First-principles data

crystal, space group, theory, mean density of states in a window of roughly ±0.2 eV centred on E_F [states/eV per atom], mean Fermi velocity ⟨v_F⟩ [10⁵ m/s]
SnCdTe2, "R-3m, #166", optB86b-vdW, 0.273, 6.282